crystal & space group & method & theoretical Eg [eV] \\
\hline
hexagonal ScInO2 & P63/mmc, no. 194 & r²SCAN & 0.18 \\